## SbP (R3m)
PBEsol+D3(BJ) results
volume: 21.2 Å^3/atom

## AgAu$_6$Mg (P$\bar{6}$m2), Cd atom occupying an Au lattice site (CdAu) (site 2 of 2), substitution level 1/18
MS2 results
remark: doubtful
D(E) averaged from about 0.4 eV below to about 0.4 eV above E$_F$: 0.323 states/eV per atom

## ZrHfC(11$\bar{2}$0) slab (P3m1), 8.2 Å thick film
HISS results
WF: 3.22 eV

## Sn$_4$Pd$_2$Ni (P1)
GGA-PBEsol results
D(E) averaged from about 0.4 eV below to about 0.4 eV above E$_F$: 0.409 states/eV per atom
mixing energy relative to Ni$_3$Sn$_4$ and Pd$_3$Sn$_4$ in the C2/m structure: 11.43 meV per atom

## B2 CsH(110) slab, 10.5 Å thick film
HSE results
calculated smallest direct gap: 3.518 eV
experiment: CsH (Fm-3m): band gap = 4.4 eV (at zero pressure)

## Zr3MnAl3Si2 (P-62m), (10-10) surface, 5.7 Å film
r2SCAN+rVV10 results
WF: 3.62 eV

## NiPdTe(010) slab (Pnma), 5.6 Å thick film
GGA-PBEsol results
D(E) averaged from about 0.2 eV below to about 0.2 eV above E$_F$: 0.720 states/eV per atom

## AgPd$_6$Sb (P4/mmm), Li atom occupying an Ag lattice site (LiAg), substitution level 1/4
r2SCAN+SOC results
D(E) averaged from about 0.4 eV below to about 0.4 eV above E$_F$: 0.722 states/eV per atom

## tolovkite (IrSbS) (P2$_1$3)
HSE results
calculated electronic band gap: 2.22 eV

## SnLa(001) slab (Cmcm), 13.2 Å thick film
GGA-PBEsol results
WF: 3.21 eV

## MoW$_2$Nb$_2$(110) slab (Fmm2), 9.1 Å thick film
AM05 results
WF: 3.58 eV

## Rh$_2$V$_3$(110) slab (I4/mmm), 8.3 Å thick film
r²SCAN results
surface formation energy: 2.58 J m-2

## Al$_4$Pd$_5$Ta(110) slab (P4/mmm), 6.3 Å thick film
HSE results
D(E) averaged from about 0.2 eV below to about 0.2 eV above E$_F$: 0.317 states/eV per atom

## AlVO$_3$ (P2$_1$/m)
GGA-PBEsol results
remark: not the ground state; without LO-TO splitting
ω$_{max}$(Γ): 865 cm^-1

## CrKS$_2$ (R3m), neutral O interstitial (O$_\text{i}$), 28-atom supercell
HSE results
calculated largest energy gap near the Fermi level: 2.469 eV
calculated energy separation between the highest filled and lowest empty states: 2.469 eV
net spin magnetization integrated over the cell: 21 μB
largest local spin magnetic moment μ$_{spin}$: 3.037 μB

## Cu$_2$GeSSe$_2$(100) slab (Cmc2$_1$), 5.8 Å thick film
r²SCAN results
ionisation energy: 5.25 eV

## InGeO$_3$ (P$\bar{3}$1m)
SevenNet-0 (machine-learned potential) results
VRH shear modulus G: 29.58 GPa
Young's modulus (Voigt–Reuss–Hill average): 79.22 GPa
C$_{11}$: 159.2 GPa
C$_{12}$: 66.26 GPa
C$_{13}$: 50.15 GPa
C$_{33}$: 106.6 GPa

## PdPt$_4$S$_8$ (R$\bar{3}$m), neutral Pd self-interstitial (Pd$_\text{i}$), 26-atom supercell
r²SCAN results
maximum displacement of a host atom from its unrelaxed position: 2.092 Å

## LaCa$_4$Sr$_2$ (P3m1)
r2SCAN+SOC results
D(E) averaged from about 0.2 eV below to about 0.2 eV above E$_F$: 1.373 states/eV per atom

## Ni$_{12}$Pt$_3$Fe (I4/mmm), neutral Ni vacancy defect (VNi) (next to 2 Fe, 8 Ni and 2 Pt), 32-atom supercell
r²SCAN results
D(E) averaged from about 0.4 eV below to about 0.4 eV above E$_F$: 0.922 states/eV per atom
spin polarization near E$_F$: -65.75 %
net spin magnetization integrated over the cell: 26.81 μB
largest local spin magnetic moment μ$_{spin}$: 3.282 μB

## GaLaCaSi (Amm2), neutral Si self-interstitial (Si$_\text{i}$), pure-element reservoirs, 28-atom supercell
GGA-PBEsol results
formation energy E$_f$: 1.08 eV

## TiZrMg$_2$(110) slab (P4mm), 8.4 Å thick film
GGA-PBEsol results
WF: 3.63 eV

## In$_8$PAs$_7$ (Cm), Se atom occupying an As lattice site (SeAs) (site 4 of 7), substitution level 1/21
r2SCAN+D3(BJ)-ATM results
remark: doubtful
substitutional energy: 0.01 eV

## ZnSnCdO$_3$ (P2$_1$/m), neutral antisite Zn on the Cd sublattice (ZnCd), 24-atom supercell
HSE06+D3(BJ) results
calculated largest energy gap near the Fermi level: 1.569 eV
calculated energy separation between the highest filled and lowest empty states: 1.569 eV

## Al$_4$ScY$_5$ (P4/mmm), neutral Sc vacancy defect (VSc), 40-atom supercell
GGA-PBEsol results
D(E) averaged from about 0.4 eV below to about 0.4 eV above E$_F$: 0.743 states/eV per atom

## MnFeGe (Pnma), Si substituting for Ge, 25% Si
GGA-PBEsol results
lattice constant a: 6.343 Å
lattice parameter b: 3.161 Å
cell parameter along the c axis: 7.453 Å
mean dopant-site bond length (CN = 9): 2.399 Å
volume change per atom: -1.723 %

## Tl$_2$ScCsCl$_6$ (R3)
HISS results
calculated largest energy gap near the Fermi level: 5.228 eV
calculated energy separation between the highest filled and lowest empty states: 5.228 eV

## LaPdAuSn2 (P4/nmm), (100) surface, 4.6 Å film
PET-MAD-S 1.6 (machine-learned potential) results
surface formation energy: 0.86 J m-2

## Mg2Ga2Al3 (C2/m), (100) surface, 4.7 Å film
HSE results
calculated electronic band gap: 0.00 eV

## Mg$_2$SSe(110) slab (I$\bar{4}$2d), 6.1 Å thick film
HSE results
calculated electronic band gap: 3.73 eV

## TlSe-type GaInTe$_2$ (I4/mcm), Ni atom occupying an In lattice site (NiIn), substitution level 1/8
HSE results
remark: doubtful: it includes the strain energy of another functional's geometry
substitutional energy: 1.56 eV

## CaSr$_4$Te$_5$ (I4/mmm)
DFT-LDA results
harmonic average of the effective mass of holes over crystal directions: 0.318 m0